First-principles data

* Al2SiO5 on GaN(0001), added Ge atom (bonded to 3 N at 2.02 to 2.06 Å; 0.6 Å into the GaN from the interface at the Ga face (0001) of GaN) at a Ga dangling bond (backed by three N) with Ge in place of the Ga (charge 0; 0.6 Å into the GaN from the interface at the Ga face (0001) of GaN) in a stack: r2SCAN ΔSCF on HSE06 geometries (remark: atoms' shifts narrowly missed their lab check; one small model of the interface) Ge 2p core-electron binding energy shift (ΔCEBE) from gas-phase GeH4 (vacuum-level reference) to the solid (GaN VBM reference) -8.56 eV